Computed values

r²SCAN run on monoclinic HfO2 (space group P2_1/c), nitrogen–tantalum complex (N_i–Ta_Hf), 0 charge state, on the oxygen site with 3 hafnium neighbors between 2.04 and 2.14 Å finished: net Bader charge of one oxygen atom located 3.7 Å from the centre of the defect = -1.28 e, net Bader charge of one oxygen atom located 5.7 Å from the centre of the defect = -1.28 e
r2SCAN on r2SCAN+rVV10 geometries run on (101) face of alpha-cristobalite SiO2 with 2.4 O-bound trimethylsilyl groups and 2.4 OH groups per square nanometre, O atom (in a molecule with no bond to the surface; bonded to P; accepting an H bond from O) of intact adsorbed BuPO3H2, coverage = 0.61/nm2 (remark: one of several forms of this termination) finished: Bader effective charge of oxygen in the ground state = -1.49 e, Bader charge on core-ionised O, counting the hole's positive charge = -0.83 e, change in adsorbate Bader electron population from the ground state to the core-hole state (overestimates electron transfer) = 0.11